Simulation summary

- α-quartz SiO₂(0001) with 9.7 F per nm², after adsorption of 2.8 HF per nm², cell area 1.44 nm²: r²SCAN+rVV10 (remark: a rebuilt layer, which a real surface needn't reach) number of broken back bonds per cell 3
- 4H-SiC(0001), with one H on each top Si atom, after replacing 1.0 H per nm² by Cl, 0.98 nm² cell: r²SCAN+rVV10 (remark: on the hexagonally stacked one of this polytype's two terraces) number of broken back bonds per cell 0
- surface formed by adsorbing HBr on bare rutile TiO₂(110) at an areal density of 3.5 nm⁻², cell area 1.15 nm²: r²SCAN+rVV10 (remark: a rebuilt layer, which a real surface needn't reach; sensitive to the slab's thickness) number of broken back bonds per cell 3
- GaN(10-10), with one F on each top Ga and one H on each top N, after adsorbing 4.1 HF per nm², 0.99 nm² cell: r²SCAN+rVV10 (remark: a rebuilt layer, which a real surface needn't reach) number of broken back bonds per cell 5
- initially clean Ag(111) after adsorption of 27.8 O atoms per nm², cell area 0.86 nm²: r²SCAN+rVV10 (remark: a rebuilt layer, which a real surface needn't reach; the slab may be too thin) number of broken back bonds per cell 89
- initially bare rutile GeO2(110), after replacing 5.6 O per nm² by S, cell area 1.07 nm²: r²SCAN+rVV10 (remark: a rebuilt layer, which a real surface needn't reach; sensitive to the slab's thickness) number of broken back bonds per cell 2
- F-substituted AlN(0001) (2.0 N per nm² → 3 F each, F/Al_top = 3/4), cell area 1.00 nm²: r²SCAN+rVV10 (remark: a rebuilt layer, which a real surface needn't reach; the polar slab has an unscreened field) number of broken back bonds per cell 3
- Br/ZrN(100) with 4.8 Br atoms nm⁻² adsorbed on the originally clean surface, cell area 0.84 nm²: r²SCAN+rVV10 number of broken back bonds per cell 0
- initially clean Au(100) after adsorption of 5.9 S atoms per nm², cell area 1.34 nm²: r²SCAN+rVV10 (remark: a rebuilt layer, which a real surface needn't reach) number of broken back bonds per cell 28
- initially clean W(100) after adsorption of 5.0 F atoms per nm², cell area 0.80 nm²: r²SCAN+rVV10 (remark: r2SCAN+rVV10's magnetism here may be an artefact) number of broken back bonds per cell 0
- initially bare Ir(100), after adsorbing 13.6 S per nm², 1.18 nm² cell: r²SCAN+rVV10 (remark: a rebuilt layer, which a real surface needn't reach) number of broken back bonds per cell 30
- initially bare cubic TaN(100), after replacing 1.3 N per nm² by 2 O each, cell area 0.77 nm²: r²SCAN+rVV10 (remark: a rebuilt layer, which a real surface needn't reach; r2SCAN+rVV10's magnetism here may be an artefact; the starting surface has a lower form) number of broken back bonds per cell 22